DFT results

formula & method & remark & segregation energy from its most stable site in bulk W (negative if bound) [eV] \\
\hline
diffusion of N along the Σ3 (111) symmetric tilt grain boundary with a [1-10] tilt axis in bcc W & r2SCAN & this method missed its lab check & -3.27 \\